Within optB88-vdW//rev-vdW-DF2, the reaction Mo(CO)6* → Mo(CO)5* + CO* on Mo(321) (remark: the same calculation in rev-vdW-DF2 missed its lab check) is found to have an activation barrier from the adsorbed reactant of 0.02 eV and an energy of the transition state relative to the gas-phase reactant of -4.92 eV. Within DD-r2SCAN + one-dimensional multiphonon theory with HSE06 coupling, a C_{Si}-N_{i} pair in diamond cubic Si (total magnetization (μB): 0 for q = +1, 1 for q = 0) (remark: the carrier changes its orbital on the way; from an extrapolated curve; such values missed their lab check badly, and real capture can be far faster) is found to have a direct multiphonon capture cross-section at 300 K (hole capture at charge 0) of 2.4e-15 cm². Within HSE06 on r2SCAN geometries, a Ga atom (bonded to 4 O at 1.81 to 1.85 Å) in amorphous In-Ga-Zn oxide (In:Ga:Zn = 1:4:1) (defect-free, quenched sample 8) (remark: such values missed their lab check; a learned potential made the glass) is found to have a quadrupole coupling C_Q of ⁷¹Ga of 14.4 MHz. An F atom (bonded to C; one of 3 alike) of intact adsorbed CF3I on clean (111) surface of copper (adsorbate coverage of 1.14 per nm²) was studied in r2SCAN ΔSCF on r2SCAN+rVV10 geometries (remark: not checked against measurements; a charge-transfer final state, so the main line may lie higher), where its core-level F 1s binding-energy shift (relative to F bonded to C in gaseous CF3I, after adding the adsorbate-free surface's work function) equals -2.20 eV and its final-state (screening) part of the F 1s shift (relative to F bonded to C in gaseous CF3I, after adding the adsorbate-free surface's work function) equals -2.52 eV. Within HSE, an oxygen vacancy (V_O) in the vicinity of the β-Ga2O3(010)/amorphous SiO2 interface (5.3 Å from interface 1 on the β-Ga2O3 side, 3-fold Ga-coordinated site) (remark: one site in one model) is found to have a net spin moment (charge state 0) of 0.00 μB and a shortest distance across the vacancy, Ga-Ga (charge state 0) of 2.67 Å. Within PBEsol on HSE06 geometries, Ru_{Ge} in tetragonal GeO2 (charge 0, spin 1, about D2h symmetry, nucleus: O with 2 Ge at 1.86 to 1.90 Å and 1 Ru at 1.95 Å, 1.95 Å from the atom with the most spin, mean of 4 alike) is found to have an isotropic ¹⁷O hyperfine coupling a of -1.76 MHz, an axial ¹⁷O hyperfine coupling b (A∥ = a + 2b) of -8.28 MHz, a quadrupole coupling eQVzz/h of ¹⁷O of 6.01 MHz and a net spin on the atom (in its Voronoi cell) of 0.099 electrons. Within harmonic transition-state theory on RPBE//rev-vdW-DF2, the reaction AlH(N(CH3)2)* → Al(N(CH3)2)* + H* on Al-terminated D023-ZrAl3(110) is found to have a log10 of the forward rate constant in s⁻¹ (200 °C) of 6.2, a log10 of the forward rate constant in s⁻¹ (300 °C) of 7.5, a log10 of the forward rate constant in s⁻¹ (400 °C) of 8.3 and a log10 of the backward rate constant in s⁻¹ (300 °C, per site at unit coverages) of 10.0. the reaction Si3H8* → SiH3SiH2* + SiH3* on Ni-terminated δ-Ni2Si(100) (axes b < a < c) precovered with 5.7 Cl per nm² (supercell area of 1.05 nm²) was studied in harmonic transition-state theory on optB88-vdW//rev-vdW-DF2 (remark: the same calculation in rev-vdW-DF2 missed its lab check on clean surfaces' barriers; an adsorbed state may be short-lived; it may split as it lands; only an estimate, as no saddle converged), where its log10 of the forward rate constant in s⁻¹ (200 °C) equals 2.7, its log10 of the forward rate constant in s⁻¹ (300 °C) equals 4.3 and its log10 of the forward rate constant in s⁻¹ (400 °C) equals 5.5. N replacing O near the interface of an amorphous HfO2 layer on amorphous InGaZn4O7 (0.7 Å deep in the a-HfO2 layer measured from interface 2, bonded to 3 Hf) was studied in HSE (remark: one site in one model; its depth differs with its charge), where its net spin moment (charge state +5) equals 0.00 μB, its length of the N atom's shortest bond, to O (charge state +5) equals 1.224 Å and its intrinsic atomic orbital (IAO) charge of the N atom (charge state +5) equals 0.32 e. Li_{C} in cubic diamond (C) (total magnetization (μB): 2 for q = +1, 3 for q = 0) was studied in HSE06 + one-dimensional multiphonon theory (remark: the spin is unsure; other routes probably dominate; depends on where the coupling is taken; such values missed their lab check badly, and real capture can be far faster), where its direct multiphonon capture cross-section at 300 K (hole capture at charge 0) equals 1.7e-23 cm², its direct multiphonon capture cross-section at 150 K (hole capture at charge 0) equals 1.2e-23 cm², its direct multiphonon capture cross-section at 450 K (hole capture at charge 0) equals 3.8e-23 cm², its direct multiphonon capture coefficient at 300 K (hole capture at charge 0) equals 2.5e-16 cm³/s and its activation energy of the capture cross-section near 300 K (hole capture at charge 0) equals 0.04 eV. The band of the C-O stretch of CO bonded to three Rh (one mode per cell) at the reacting site after the step Ni(CO)4 → Ni(CO)3* + CO* on clean (111) surface of rhodium (1.0 nm² surface cell) was studied in GGA-PBEsol (remark: not checked against measurements; the product may have lower forms), where its infrared intensity (per cell, field normal to the surface) equals 35 km/mol. A Si_{C}-C_{i} pair in 4H-SiC (4H host, nearly Cs-symmetric S = 1/2 center at the carbon k site, net charge +1) was studied in DD-PBE0 on HSE06 geometries (remark: this charge is never the stable one), where its net spin on all the C atoms equals 0.74 electrons and its net spin on all the Si atoms equals 0.26 electrons.